First-principles data

[HSE06] As₇Ga₈N (space group F4̄3m), N 1s core level (remark: The crystal has few states at the Fermi level, so the lifted electron may raise that level in the supercell, and the energy with it. In r2SCAN such crystals' lines lay up to 0.8 eV above those with the electron taken out): binding energy below the Fermi energy = 396.68 eV
[r2SCAN] gadolinium nickel silicide (GdNiSi₂) (space group Cmcm), Ni 2p core level, reference: NiAl, in space group 221: binding energy below the Fermi energy = 853.19 eV, binding energy shift ΔE_B = 0.39 eV, core-level shift excluding final-state screening = 0.36 eV, final-state part of the XPS binding energy shift = 0.03 eV
[r2SCAN] Ni-Ga compound Ni₃Ga₄ (space group Ia3̄d), Ni 2p core level, reference: NiAl, in space group 221: binding energy below the Fermi energy = 852.79 eV, binding energy shift ΔE_B = -0.01 eV, core-level shift excluding final-state screening = 0.06 eV, final-state part of the XPS binding energy shift = -0.07 eV
[r2SCAN] Mg-Co compound MgCo (space group Fd3̄m), Mg 2p core level, reference: magnesium, in space group 194: binding energy below the Fermi energy = 48.86 eV, binding energy shift ΔE_B = -0.64 eV, core-level shift excluding final-state screening = -0.89 eV, final-state part of the XPS binding energy shift = 0.25 eV
[r2SCAN] cubic perovskite NbO₃Sr (space group Pm3̄m), Sr 3d core level, reference: strontium, in space group 225: binding energy below the Fermi energy = 135.17 eV, binding energy shift ΔE_B = 0.97 eV, core-level shift excluding final-state screening = 0.06 eV, final-state part of the XPS binding energy shift = 0.91 eV
[r2SCAN] LaAg8Zn4 (space group I4/mmm), Zn 2p core level, reference: zinc, in space group 194: binding energy below the Fermi energy = 1021.55 eV, binding energy shift ΔE_B = -0.25 eV, core-level shift excluding final-state screening = -0.29 eV, final-state part of the XPS binding energy shift = 0.04 eV
[r2SCAN] orthorhombic Ag₃Sn, Sn 3d core level, reference: white tin, in space group 141: binding energy below the Fermi energy = 484.99 eV, binding energy shift ΔE_B = 0.09 eV, core-level shift excluding final-state screening = 0.10 eV, final-state part of the XPS binding energy shift = -0.02 eV
[r2SCAN] bismuth selenide (Bi₈Se₉) (space group R3̄m), Bi 4f core level, reference: bismuth, in space group 166: binding energy below the Fermi energy = 157.95 eV, binding energy shift ΔE_B = 0.95 eV, core-level shift excluding final-state screening = 0.80 eV, final-state part of the XPS binding energy shift = 0.15 eV